formula	symmetry	theory	result
ThCr2Si2-type Ni₂KSe₂	I4/mmm	r2SCAN meta-GGA	unscreened Drude plasma frequency ħω_p 2.50 eV; smallest principal value of unscreened ħω_p 1.81 eV; lowest volume plasmon energy Ep 2.85 eV; optical transparency window width ΔE above the plasmon 0.71 eV; solar absorptance of an opaque sample 68 %; fraction of daylight transmitted by a 10-nm-thick film 54 %
SrPbSn2Se4	P2/m	r²SCAN + spin-orbit coupling	r²SCAN energy gap with spin-orbit interaction 0.00 eV
monoclinic FeTa₅	C2/m	r2SCAN meta-GGA	single-crystal elastic constant C44 65.5 GPa; single-crystal elastic constant C55 66.9 GPa; single-crystal elastic constant C66 62.9 GPa; single-crystal elastic constant C15 -4.6 GPa; single-crystal elastic constant C25 3.6 GPa; single-crystal elastic constant C35 1.5 GPa
orthorhombic Zn₁₀MgSc	Pmmm	r2SCAN meta-GGA	Mg quadrupolar coupling constant CQ (absolute value) 5.04 MHz; highest NQR transition frequency for Mg 1.51 MHz